Relaxed structures from a DFT study of these cases, among others:
- a parallel bilayer of Bi2SeTe2 in AbCaB CaBcA stacking; sites lettered from the bottom, anions in capitals
- a parallel bilayer of Bi2SeTe2 in AbCaB AbCaB stacking; sites lettered from the bottom, anions in capitals
- a parallel bilayer of Bi2SeTe2 midway between AbCaB CaBcA and AbCaB AbCaB stacking; sites lettered from the bottom, anions in capitals
- a parallel bilayer of Bi2SeTe2 in AbCaB BcAbC stacking; sites lettered from the bottom, anions in capitals
- a parallel bilayer of Bi2SeTe2 sliding from AbCaB CaBcA to AbCaB AbCaB stacking; sites lettered from the bottom, anions in capitals
- a parallel bilayer of Bi2SeTe2 with its upper layer shifted 1/6 of the cell's long diagonal from AbCaB BcAbC stacking; sites lettered from the bottom, anions in capitals
- a parallel bilayer of Bi2SeTe2 with its upper layer shifted 5/12 of the cell's long diagonal from AbCaB BcAbC stacking; sites lettered from the bottom, anions in capitals
- a parallel bilayer of Bi2SeTe2 with its upper layer shifted 7/12 of the cell's long diagonal from AbCaB BcAbC stacking; sites lettered from the bottom, anions in capitals

They can include metastable forms, forms that only their symmetry keeps from distorting, and reference structures, such as a clean host or a free molecule. Many lattices were held, and may come from another functional.

A free-standing sheet (4 Bi, 2 Se and 4 Te atoms), relaxed in r2SCAN+rVV10:
10
Lattice="3.7113 -2.1427 0 3.7113 2.1427 0 0 0 32" pbc="T T F"
Te 0 0 6.735
Bi 2.474 0 8.498
Se 4.948 0 10.362
Bi 0 0 12.226
Te 2.474 0 13.994
Te 2.474 0 18.006
Bi 4.948 0 19.774
Se 0 0 21.638
Bi 2.474 0 23.502
Te 4.948 0 25.265

A free-standing sheet (4 Bi, 2 Se and 4 Te atoms), relaxed in r2SCAN+rVV10 with the layers' lateral shift held:
10
Lattice="3.7113 -2.1427 0 3.7113 2.1427 0 0 0 32" pbc="T T F"
Te 0.01 0 6.903
Bi 2.492 0 8.666
Se 4.943 0 10.531
Bi 7.418 0 12.393
Te 2.456 0 14.162
Te 3.73 0 17.838
Bi 6.191 0 19.607
Se 1.242 0 21.469
Bi 3.693 0 23.334
Te 6.175 0 25.097

A free-standing sheet (4 Bi, 2 Se and 4 Te atoms), relaxed in r2SCAN+rVV10:
10
Lattice="3.7113 -2.1427 0 3.7113 2.1427 0 0 0 32" pbc="T T F"
Te 0 0 7.191
Bi 2.474 0 8.953
Se 4.948 0 10.817
Bi 0 0 12.677
Te 2.474 0 14.447
Te 4.948 0 17.553
Bi 0 0 19.323
Se 2.474 0 21.183
Bi 4.948 0 23.047
Te 0 0 24.809

A free-standing sheet (4 Bi, 2 Se and 4 Te atoms), relaxed in r2SCAN+rVV10 with the layers' lateral shift held:
10
Lattice="3.7113 -2.1427 0 3.7113 2.1427 0 0 0 32" pbc="T T F"
Te 7.42 0 7.131
Bi 2.464 0 8.893
Se 4.956 0 10.757
Bi 7.418 0 12.618
Te 2.485 0 14.387
Te 5.556 0 17.613
Bi 0.623 0 19.382
Se 3.086 0 21.243
Bi 5.577 0 23.107
Te 0.622 0 24.869

A free-standing sheet (4 Bi, 2 Se and 4 Te atoms), relaxed in r2SCAN+rVV10 with the layers' lateral shift held:
10
Lattice="3.7113 -2.1427 0 3.7113 2.1427 0 0 0 32" pbc="T T F"
Te 0.004 0 7.071
Bi 2.474 0 8.833
Se 4.955 0 10.697
Bi 7.412 0 12.559
Te 2.475 0 14.328
Te 6.185 0 17.672
Bi 1.248 0 19.441
Se 3.705 0 21.303
Bi 6.186 0 23.167
Te 1.233 0 24.929

A free-standing sheet (4 Bi, 2 Se and 4 Te atoms), relaxed in r2SCAN+rVV10 with the layers' lateral shift held:
10
Lattice="3.7113 -2.1427 0 3.7113 2.1427 0 0 0 32" pbc="T T F"
Te 0.008 0 7.078
Bi 2.482 0 8.84
Se 4.951 0 10.705
Bi 7.412 0 12.567
Te 2.467 0 14.336
Te 6.812 0 17.664
Bi 1.866 0 19.433
Se 4.327 0 21.295
Bi 6.797 0 23.16
Te 1.848 0 24.922

A free-standing sheet (4 Bi, 2 Se and 4 Te atoms), relaxed in r2SCAN+rVV10:
10
Lattice="3.7113 -2.1427 0 3.7113 2.1427 0 0 0 32" pbc="T T F"
Te 0 0 7.101
Bi 2.474 0 8.864
Se 4.948 0 10.729
Bi 0 0 12.591
Te 2.474 0 14.36
Te 0 0 17.64
Bi 2.474 0 19.409
Se 4.948 0 21.271
Bi 0 0 23.136
Te 2.474 0 24.899

A free-standing sheet (4 Bi, 2 Se and 4 Te atoms), relaxed in r2SCAN+rVV10 with the layers' lateral shift held:
10
Lattice="3.7113 -2.1427 0 3.7113 2.1427 0 0 0 32" pbc="T T F"
Te 7.409 0 6.894
Bi 2.456 0 8.657
Se 4.95 0 10.522
Bi 0.012 0 12.385
Te 2.493 0 14.153
Te 1.219 0 17.847
Bi 3.7 0 19.615
Se 6.184 0 21.478
Bi 1.255 0 23.343
Te 3.725 0 25.106

A free-standing sheet (4 Bi, 2 Se and 4 Te atoms), relaxed in rev-vdW-DF2:
10
Lattice="3.7193 -2.1473 0 3.7193 2.1473 0 0 0 32" pbc="T T F"
Te 0 0 6.753
Bi 2.48 0 8.535
Se 4.959 0 10.404
Bi 0 0 12.271
Te 2.48 0 14.061
Te 2.48 0 17.939
Bi 4.959 0 19.729
Se 0 0 21.596
Bi 2.48 0 23.465
Te 4.959 0 25.247

A free-standing sheet (4 Bi, 2 Se and 4 Te atoms), relaxed in rev-vdW-DF2 with the layers' lateral shift held:
10
Lattice="3.7193 -2.1473 0 3.7193 2.1473 0 0 0 32" pbc="T T F"
Te 0.012 0 6.929
Bi 2.5 0 8.71
Se 4.953 0 10.579
Bi 7.433 0 12.445
Te 2.458 0 14.236
Te 3.741 0 17.764
Bi 6.204 0 19.555
Se 1.245 0 21.421
Bi 3.699 0 23.29
Te 6.187 0 25.071

A free-standing sheet (4 Bi, 2 Se and 4 Te atoms), relaxed in rev-vdW-DF2:
10
Lattice="3.7193 -2.1473 0 3.7193 2.1473 0 0 0 32" pbc="T T F"
Te 0 0 7.254
Bi 2.48 0 9.034
Se 4.959 0 10.903
Bi 0 0 12.767
Te 2.48 0 14.561
Te 4.959 0 17.439
Bi 0 0 19.233
Se 2.48 0 21.097
Bi 4.959 0 22.966
Te 0 0 24.746

A free-standing sheet (4 Bi, 2 Se and 4 Te atoms), relaxed in rev-vdW-DF2 with the layers' lateral shift held:
10
Lattice="3.7193 -2.1473 0 3.7193 2.1473 0 0 0 32" pbc="T T F"
Te 7.434 0 7.18
Bi 2.466 0 8.961
Se 4.967 0 10.83
Bi 7.433 0 12.694
Te 2.495 0 14.488
Te 5.563 0 17.512
Bi 0.625 0 19.306
Se 3.091 0 21.17
Bi 5.593 0 23.039
Te 0.625 0 24.82

A free-standing sheet (4 Bi, 2 Se and 4 Te atoms), relaxed in rev-vdW-DF2 with the layers' lateral shift held:
10
Lattice="3.7193 -2.1473 0 3.7193 2.1473 0 0 0 32" pbc="T T F"
Te 0.004 0 7.103
Bi 2.478 0 8.884
Se 4.967 0 10.753
Bi 7.426 0 12.617
Te 2.483 0 14.411
Te 6.196 0 17.589
Bi 1.252 0 19.383
Se 3.712 0 21.247
Bi 6.201 0 23.116
Te 1.236 0 24.897

A free-standing sheet (4 Bi, 2 Se and 4 Te atoms), relaxed in rev-vdW-DF2 with the layers' lateral shift held:
10
Lattice="3.7193 -2.1473 0 3.7193 2.1473 0 0 0 32" pbc="T T F"
Te 0.008 0 7.101
Bi 2.486 0 8.882
Se 4.962 0 10.751
Bi 7.428 0 12.616
Te 2.473 0 14.409
Te 6.825 0 17.591
Bi 1.871 0 19.384
Se 4.336 0 21.249
Bi 6.812 0 23.118
Te 1.852 0 24.899

A free-standing sheet (4 Bi, 2 Se and 4 Te atoms), relaxed in rev-vdW-DF2:
10
Lattice="3.7193 -2.1473 0 3.7193 2.1473 0 0 0 32" pbc="T T F"
Te 0 0 7.122
Bi 2.48 0 8.904
Se 4.959 0 10.773
Bi 0 0 12.639
Te 2.48 0 14.432
Te 0 0 17.568
Bi 2.48 0 19.361
Se 4.959 0 21.227
Bi 0 0 23.096
Te 2.48 0 24.878

A free-standing sheet (4 Bi, 2 Se and 4 Te atoms), relaxed in rev-vdW-DF2 with the layers' lateral shift held:
10
Lattice="3.7193 -2.1473 0 3.7193 2.1473 0 0 0 32" pbc="T T F"
Te 7.424 0 6.916
Bi 2.461 0 8.697
Se 4.96 0 10.566
Bi 0.012 0 12.432
Te 2.499 0 14.223
Te 1.22 0 17.777
Bi 3.707 0 19.568
Se 6.198 0 21.434
Bi 1.258 0 23.303
Te 3.734 0 25.084

A free-standing sheet (4 Bi, 2 Se and 4 Te atoms), relaxed in optB86b-vdW:
10
Lattice="3.7105 -2.1423 0 3.7105 2.1423 0 0 0 32" pbc="T T F"
Te 0 0 6.753
Bi 2.474 0 8.536
Se 4.947 0 10.405
Bi 0 0 12.271
Te 2.474 0 14.063
Te 2.474 0 17.937
Bi 4.947 0 19.729
Se 0 0 21.595
Bi 2.474 0 23.464
Te 4.947 0 25.247

A free-standing sheet (4 Bi, 2 Se and 4 Te atoms), relaxed in optB86b-vdW with the layers' lateral shift held:
10
Lattice="3.7105 -2.1423 0 3.7105 2.1423 0 0 0 32" pbc="T T F"
Te 0.012 0 6.927
Bi 2.494 0 8.71
Se 4.942 0 10.579
Bi 7.415 0 12.444
Te 2.452 0 14.237
Te 3.733 0 17.763
Bi 6.19 0 19.556
Se 1.242 0 21.421
Bi 3.69 0 23.29
Te 6.172 0 25.073

A free-standing sheet (4 Bi, 2 Se and 4 Te atoms), relaxed in optB86b-vdW:
10
Lattice="3.7105 -2.1423 0 3.7105 2.1423 0 0 0 32" pbc="T T F"
Te 0 0 7.25
Bi 2.474 0 9.032
Se 4.947 0 10.9
Bi 0 0 12.763
Te 2.474 0 14.559
Te 4.947 0 17.441
Bi 0 0 19.237
Se 2.474 0 21.1
Bi 4.947 0 22.968
Te 0 0 24.75

A free-standing sheet (4 Bi, 2 Se and 4 Te atoms), relaxed in optB86b-vdW with the layers' lateral shift held:
10
Lattice="3.7105 -2.1423 0 3.7105 2.1423 0 0 0 32" pbc="T T F"
Te 7.416 0 7.177
Bi 2.46 0 8.959
Se 4.955 0 10.828
Bi 7.416 0 12.691
Te 2.489 0 14.487
Te 5.55 0 17.513
Bi 0.623 0 19.309
Se 3.084 0 21.172
Bi 5.579 0 23.041
Te 0.623 0 24.823

A free-standing sheet (4 Bi, 2 Se and 4 Te atoms), relaxed in optB86b-vdW with the layers' lateral shift held:
10
Lattice="3.7105 -2.1423 0 3.7105 2.1423 0 0 0 32" pbc="T T F"
Te 0.004 0 7.101
Bi 2.472 0 8.884
Se 4.954 0 10.752
Bi 7.409 0 12.617
Te 2.476 0 14.411
Te 6.181 0 17.589
Bi 1.249 0 19.383
Se 3.703 0 21.248
Bi 6.186 0 23.116
Te 1.233 0 24.899

A free-standing sheet (4 Bi, 2 Se and 4 Te atoms), relaxed in optB86b-vdW with the layers' lateral shift held:
10
Lattice="3.7105 -2.1423 0 3.7105 2.1423 0 0 0 32" pbc="T T F"
Te 0.008 0 7.1
Bi 2.481 0 8.883
Se 4.951 0 10.751
Bi 7.409 0 12.616
Te 2.467 0 14.411
Te 6.809 0 17.589
Bi 1.867 0 19.384
Se 4.325 0 21.249
Bi 6.796 0 23.117
Te 1.847 0 24.9

A free-standing sheet (4 Bi, 2 Se and 4 Te atoms), relaxed in optB86b-vdW:
10
Lattice="3.7105 -2.1423 0 3.7105 2.1423 0 0 0 32" pbc="T T F"
Te 0 0 7.124
Bi 2.474 0 8.907
Se 4.947 0 10.775
Bi 0 0 12.64
Te 2.474 0 14.435
Te 0 0 17.565
Bi 2.474 0 19.36
Se 4.947 0 21.225
Bi 0 0 23.093
Te 2.474 0 24.876

A free-standing sheet (4 Bi, 2 Se and 4 Te atoms), relaxed in optB86b-vdW with the layers' lateral shift held:
10
Lattice="3.7105 -2.1423 0 3.7105 2.1423 0 0 0 32" pbc="T T F"
Te 7.406 0 6.914
Bi 2.454 0 8.697
Se 4.948 0 10.565
Bi 0.013 0 12.431
Te 2.494 0 14.224
Te 1.216 0 17.776
Bi 3.697 0 19.569
Se 6.183 0 21.435
Bi 1.256 0 23.303
Te 3.726 0 25.086

A free-standing sheet (4 Bi, 2 Se and 4 Te atoms), relaxed in LDA:
10
Lattice="3.6602 -2.1132 0 3.6602 2.1132 0 0 0 32" pbc="T T F"
Te 0 0 6.94
Bi 2.44 0 8.7
Se 4.88 0 10.529
Bi 0 0 12.357
Te 2.44 0 14.13
Te 2.44 0 17.87
Bi 4.88 0 19.643
Se 0 0 21.471
Bi 2.44 0 23.3
Te 4.88 0 25.06

A free-standing sheet (4 Bi, 2 Se and 4 Te atoms), relaxed in LDA with the layers' lateral shift held:
10
Lattice="3.6602 -2.1132 0 3.6602 2.1132 0 0 0 32" pbc="T T F"
Te 0.009 0 7.118
Bi 2.458 0 8.878
Se 4.874 0 10.708
Bi 7.317 0 12.533
Te 2.422 0 14.309
Te 3.678 0 17.691
Bi 6.104 0 19.467
Se 1.226 0 21.292
Bi 3.642 0 23.122
Te 6.091 0 24.882

A free-standing sheet (4 Bi, 2 Se and 4 Te atoms), relaxed in LDA:
10
Lattice="3.6602 -2.1132 0 3.6602 2.1132 0 0 0 32" pbc="T T F"
Te 0 0 7.462
Bi 2.44 0 9.221
Se 4.88 0 11.05
Bi 0 0 12.877
Te 2.44 0 14.661
Te 4.88 0 17.339
Bi 0 0 19.123
Se 2.44 0 20.95
Bi 4.88 0 22.779
Te 0 0 24.538

A free-standing sheet (4 Bi, 2 Se and 4 Te atoms), relaxed in LDA with the layers' lateral shift held:
10
Lattice="3.6602 -2.1132 0 3.6602 2.1132 0 0 0 32" pbc="T T F"
Te 7.315 0 7.391
Bi 2.424 0 9.151
Se 4.89 0 10.98
Bi 7.314 0 12.805
Te 2.46 0 14.587
Te 5.471 0 17.413
Bi 0.617 0 19.195
Se 3.041 0 21.02
Bi 5.507 0 22.849
Te 0.616 0 24.609

A free-standing sheet (4 Bi, 2 Se and 4 Te atoms), relaxed in LDA with the layers' lateral shift held:
10
Lattice="3.6602 -2.1132 0 3.6602 2.1132 0 0 0 32" pbc="T T F"
Te 0.005 0 7.306
Bi 2.438 0 9.066
Se 4.889 0 10.895
Bi 7.305 0 12.72
Te 2.444 0 14.501
Te 6.097 0 17.499
Bi 1.236 0 19.28
Se 3.652 0 21.105
Bi 6.102 0 22.934
Te 1.215 0 24.694

A free-standing sheet (4 Bi, 2 Se and 4 Te atoms), relaxed in LDA with the layers' lateral shift held:
10
Lattice="3.6602 -2.1132 0 3.6602 2.1132 0 0 0 32" pbc="T T F"
Te 0.009 0 7.299
Bi 2.447 0 9.059
Se 4.885 0 10.889
Bi 7.306 0 12.714
Te 2.434 0 14.494
Te 6.716 0 17.506
Bi 1.845 0 19.286
Se 4.266 0 21.111
Bi 6.704 0 22.941
Te 1.821 0 24.701

A free-standing sheet (4 Bi, 2 Se and 4 Te atoms), relaxed in LDA:
10
Lattice="3.6602 -2.1132 0 3.6602 2.1132 0 0 0 32" pbc="T T F"
Te 0 0 7.322
Bi 2.44 0 9.082
Se 4.88 0 10.912
Bi 0 0 12.737
Te 2.44 0 14.517
Te 0 0 17.483
Bi 2.44 0 19.263
Se 4.88 0 21.088
Bi 0 0 22.918
Te 2.44 0 24.678

A free-standing sheet (4 Bi, 2 Se and 4 Te atoms), relaxed in LDA with the layers' lateral shift held:
10
Lattice="3.6602 -2.1132 0 3.6602 2.1132 0 0 0 32" pbc="T T F"
Te 7.308 0 7.102
Bi 2.423 0 8.862
Se 4.882 0 10.691
Bi 0.012 0 12.518
Te 2.457 0 14.293
Te 1.204 0 17.707
Bi 3.648 0 19.482
Se 6.099 0 21.309
Bi 1.237 0 23.138
Te 3.673 0 24.898

A free-standing sheet (4 Bi, 2 Se and 4 Te atoms), relaxed in r2SCAN+rVV10 with the layers' lateral shift held:
10
Lattice="3.7113 -2.1427 0 3.7113 2.1427 0 0 0 32" pbc="T T F"
Te 3.715 2.129 6.994
Bi 2.474 -0.02 8.757
Se 4.954 0.002 10.622
Bi 3.702 -2.133 12.484
Te 2.474 0.022 14.253
Te 6.185 0.514 17.747
Bi 1.247 0.526 19.516
Se 3.705 0.534 21.378
Bi 6.186 0.555 23.243
Te 1.233 0.55 25.006
